First-principles data

[HSE] GeSi7 (space group P2/c), neutral Si vacancy (site 4 of 4), 32-atom cell: theoretical E_LUMO − E_HOMO = 0.000 eV
[revM06] strontium aluminum telluride SrAl2Te4 (space group Cccm), Al_Te^{×} (site 2 of 2), supercell of 28 atoms: theoretical E_LUMO − E_HOMO = 1.879 eV, cell spin magnetic moment = 1 Bohr magnetons, largest single-site spin moment (m_max) = 0.155 Bohr magnetons
[r²SCAN] tin silicide Sn3Si13 (space group Pm), P_Si (site 4 of 13), 1 of 26 replaced: theoretical E_LUMO − E_HOMO = 0.000 eV
[N12-SX] lanthanum zinc fluoride LaZnF5 (space group C2/c), Cu_i^{×}, supercell of 28 atoms: theoretical E_LUMO − E_HOMO = 1.884 eV, cell spin magnetic moment = 1 Bohr magnetons, largest single-site spin moment (m_max) = 0.334 Bohr magnetons
[optPBE-vdW] niobium tin sulfide NbSn3S8, 2D sheet (remark: doubtful: the k-points may have missed a band edge, or a crossing of bands): theoretical E_LUMO − E_HOMO = 0.024 eV
[r²SCAN] Pb5Se6Sn2Te (space group P1): theoretical E_LUMO − E_HOMO = 0.170 eV
[SOGGA] In4PAs3 (space group P2221), Te substituting for As (site 3 of 3), 1 in 12: theoretical E_LUMO − E_HOMO = 0.000 eV
[GGA-PBEsol] stannite-type Cu2HgS4Sn, Cd_Cu, doped with 25% cadmium: theoretical E_LUMO − E_HOMO = 0.000 eV
[DD-RSH-CAM] Sb3O4Cl (space group P2/c), neutral Sb vacancy (3-fold site), 32-atom cell: theoretical E_LUMO − E_HOMO = 2.049 eV, cell spin magnetic moment = 1 Bohr magnetons, largest single-site spin moment (m_max) = 0.154 Bohr magnetons
[HSE] magnesium zinc oxide Mg3ZnO4 (space group R3m), Ag_Mg (site 2 of 6), doped with 16.7% silver: theoretical E_LUMO − E_HOMO = 1.771 eV, cell spin magnetic moment = 1 Bohr magnetons, largest single-site spin moment (m_max) = 0.410 Bohr magnetons
[r²SCAN] Sn3GeSi2 (space group P3m1), P substituting for Sn (site 5 of 6), 1 in 18: theoretical E_LUMO − E_HOMO = 0.000 eV
[vdW-DF3-opt1] Hg3Se2Te4Zn3 (space group Pmm2), Ga_Hg (site 2 of 3), 1 of 6 replaced: theoretical E_LUMO − E_HOMO = 0.000 eV
[HSE] Ag2S2SnTe2Zn (space group Fmm2): theoretical E_LUMO − E_HOMO = 0.195 eV
[r²SCAN] BrCl6Cs2Cu (space group I4/mmm), Se_Br, 1 of 4 replaced (remark: doubtful): theoretical E_LUMO − E_HOMO = 0.000 eV
[HISS] CuI2O6 (space group P21), F_O (site 3 of 6), 1 of 24 replaced: theoretical E_LUMO − E_HOMO = 0.888 eV, cell spin magnetic moment = 3 Bohr magnetons, largest single-site spin moment (m_max) = 0.825 Bohr magnetons
[DD-RSH-CAM] indium rhodium fluoride InRhF6 (space group R-3), Ni_Rh, 1 of 4 replaced: theoretical E_LUMO − E_HOMO = 4.571 eV, largest single-site spin moment (m_max) = 2.570 Bohr magnetons
[HSE] strontium titanium fluoride SrTiF6 (space group Fm-3m), vanadium atom occupying a titanium lattice site, 1 of 4 replaced: theoretical E_LUMO − E_HOMO = 3.331 eV, cell spin magnetic moment = 1 Bohr magnetons, largest single-site spin moment (m_max) = 0.956 Bohr magnetons
[r²SCAN] In3Ga3AlSb7 (space group Cm), neutral In interstitial, 42-atom cell: theoretical E_LUMO − E_HOMO = 0.000 eV
[HSE] indium aluminum phosphide InAlP2 (space group Cm), P_In^{×} (site 1 of 3), supercell of 36 atoms: theoretical E_LUMO − E_HOMO = 1.056 eV
[SOGGA] In3GaAl4As8 (space group Cm), Pb substituting for In (site 3 of 3), 1 in 6: theoretical E_LUMO − E_HOMO = 0.000 eV
[GGA-PBEsol] stannite Cu2GeTe4Zn, Ga_Cu, 1 of 8 replaced: theoretical E_LUMO − E_HOMO = 0.000 eV
[rVV10] 1T-Se2Sn (space group P-3m1), Au_Sn, 1 of 9 replaced (remark: doubtful: the cells may differ in a second way, such as a distortion that only some of them made, so their differences needn't come from the stated change): theoretical E_LUMO − E_HOMO = 0.000 eV
[rVV10] SSe3W2 (space group Pmm2), v_W^{×} (site 3 of 4), supercell of 24 atoms (remark: doubtful: the moment doesn't fit the electron count, so bands are partly filled on this k-mesh): theoretical E_LUMO − E_HOMO = 0.000 eV
[N12] antifluorite GeMg2 (space group Fm-3m), Co_Mg, 1 of 32 replaced (remark: doubtful: the moment doesn't fit the electron count, so bands are partly filled on this k-mesh): theoretical E_LUMO − E_HOMO = 0.000 eV